the third intermediate in the aqueous cleavage of the Si-N bond of SiF3-N(SiH3)2 (a cluster model of silicon nitride) by two HF, 3 further explicit waters, etchant at 1 mol/L, its parts already together, associative path; at this point: adduct by B3LYP-D4/C-PCM -> length of the Si–N bond to the leaving group 1.992 Å, length of the new Si-O bond 1.851 Å, angle θ between the newly formed bond and the bond to the leaving group (LG) 87 degrees
intermetallic RhAl in Pm3̄m, (111) facet, 15.5 Å slab cleaved between layers 0.86 Å apart to expose Al and Rh on opposite faces, positions optimized in the 1×1 cell, aluminum lying 2.39 Å below the highest atom of the rhodium face by r²SCAN -> outward displacement from the ideal bulk position 0.01 Å, in-plane displacement from the bulk position 0.00 Å, QTAIM atomic charge 2.10 e, nearest Al–Rh separation 2.387 Å
gaseous MoHCl4 by ωB97M-V//ωB97X-D3(BJ) -> multiplicity of the electronic ground state 2
clean Co(0001) surface, reaction Hf(NMe2)4 → C8H23HfN4* + H* (by C-H scission; Hf(NMe2)4 = tetrakis(dimethylamido)hafnium) at a full inhibitor layer of (dimethylamino)trimethylsilane (bound by SiMe3(NMe2) → SiC5H14N* + ½ H2; 2.0 per nm²), less one molecule per cell,, 1.47 nm² supercell by optB88-vdW//r2SCAN+rVV10 (remark: not checked against measurements) -> ΔE, separated reactants → adsorbed products -1.83 eV
silver gold telluride AgAuTe₄ in P2/c, r2SCAN-optimized geometry with lattice parameters b < a < c by PBEsol + Boltzmann transport with a constant mean free path (remark: not checked against measurements; without dispersion, so weakly bound layers or chains may lie too far apart; its Fermi surface is small, so slight doping could change this greatly; it has a gap, or nearly one, in some functional, so may be no metal) -> three-axis average of the transverse orbital MR at a field-mean free path product of 100 T nm 4.7 %, three-axis average of the transverse orbital MR at a field-mean free path product of 1000 T nm 230 %, orbital contribution to the longitudinal magnetoresistance at Bλ = 100 T nm, averaged over x, y and z 1.8 %, orbital contribution to the longitudinal magnetoresistance at Bλ = 1000 T nm, averaged over x, y and z 25 %
titanium nitride TiN in Fm3̄m, freestanding NW (wire axis ∥ [111], D = 0.79 nm), 38 atoms/cell, cell formula Ti₁₉N₁₉ by r²SCAN (remark: magnetic here, unlike the bulk, perhaps spuriously) -> largest atomic moment, m_max 0.42 μB, lowest signed atom-resolved magnetic moment (positive along the largest moment) -0.02 μB, sum of local magnetic moments per 38-atom cell 4.00 μB
N(CH₃)₂ adlayer on Mo/Si-terminated t-MoSi₂(110), surface cell area 1.25 nm² by r2SCAN+rVV10//rev-vdW-DF2 (remark: not checked against measurements) -> mean formation energy per adsorbate at 0.8 per nm², referenced to CH₄(g), NH₃(g) and H₂(g) 1.37 eV, mean formation energy per adsorbate at 1.6 per nm², referenced to CH₄(g), NH₃(g) and H₂(g) 1.43 eV, mean formation energy per adsorbate at 2.4 per nm², referenced to CH₄(g), NH₃(g) and H₂(g) 1.41 eV, mean formation energy per adsorbate at 3.2 per nm², referenced to CH₄(g), NH₃(g) and H₂(g) 1.44 eV, mean formation energy per adsorbate at 4.0 per nm², referenced to CH₄(g), NH₃(g) and H₂(g) 1.52 eV, mean formation energy per adsorbate at 4.8 per nm², referenced to CH₄(g), NH₃(g) and H₂(g) 1.65 eV
m-HfO₂, Si atom occupying a Hf lattice site complexed with a vacancy on the O sublattice, charge +2, on the O site with 3 Hf at 2.04 to 2.14 Å and the O site with 4 Hf at 2.14 to 2.25 Å, atom: O with 1 Si at 1.70 Å and 2 Hf at 2.14 to 2.66 Å, part of the defect by r2SCAN ΔSCF (remark: such values missed their lab check) -> O 1s XPS chemical shift vs. the mean of all oxygen sites in the defect-free crystal 1.23 eV, initial-state contribution to the O 1s core-level shift relative to the average over O sites in the perfect crystal 1.09 eV, core-hole screening component of the O 1s XPS chemical shift with respect to the mean over oxygen sites in the defect-free crystal 0.14 eV